{"formula": "tetragonal TbRh2Ge2", "sg": "I4/mmm, No. 139", "case": "(100) surface plane, 8.2 Å thick film", "xc": "PBEsol", "magnetization M [μB/atom]": 1.16}